Simulation summary

Calculations on C2H2 adsorbed on α-cristobalite SiO2(101) with a mixed termination of 2.4 trimethylsiloxy and 2.4 OH nm⁻² (adsorbed as the whole molecule, 0.61 per square nanometre) with r2SCAN+rVV10 (remark: one of several forms of this termination; at best metastable, as a reacted form is lower in r2SCAN+rVV10) yield a shortest nonbonded H···O distance between adsorbate H and surface O of 2.16 Å, a largest Δd(C-H) on adsorption of 0.007 Å and a largest change in C-C bond length on adsorption of 0.003 Å.
With RPBE on r2SCAN+rVV10 geometries, we obtain for single K atom on freestanding 1T-HfSe2 monolayer with two Se vacancies at nearest sites on opposite faces (remark: not checked against measurements; the empty opening is metastable) a cross-layer diffusion barrier starting at the landing site of 2.38 eV.
Calculations on oxygen interstitial (O_i) in a-In-Ga-Zn-O with In:Ga:Zn = 5:1:6 (site average, E_F at the conduction-band edge, referenced to ½O2) with DFT-r2SCAN (remark: a learned potential made the glass; not checked against measurements, and a related check on crystals missed) yield an E_form, charge state 0 of 0.60 eV and an E_form, charge state -2 of -0.46 eV.
With r2SCAN on r2SCAN+rVV10 geometries, we obtain for a surface N atom (bonded to 3 H and Si; donating an H bond to N; 0.8 Å below the adsorbate-free surface's top heavy atom) beside intact adsorbed SiCl4 on amorphous Si3N4 bearing 4.3 NH2 groups and 4.3 NH groups per square nanometer (areal coverage of 0.86 per square nanometer) (remark: one small patch, and a learned potential made the glass; the surface is metastable, as it has a lower form; a bond of the surface opens) a Bader charge on N in the ground state of -1.54 e and a Bader charge of N with the core hole (hole charge included) of -1.42 e.